First-principles data

crystal; symmetry; case; functional; remark; result
Ba3GaN3; Cmcm; (021)-oriented surface; DFT-r2SCAN; perhaps lowered by a distortion; surface formation energy 0.4 J/m2
BaBiSbTe; R3m; -; r2SCAN+rVV10; -; total magnetic moment per atom 0.0 μ_B/atom